Calculated properties

Q: What does r²SCAN+rVV10 give for triclinic Br8 Ge2 K1 Pu1 [P$\bar{1}$, No. 2]?
A: The distance to the next valence band of its spin is 0.16 eV and the distance to the valence top of the other spin is 0.86 eV.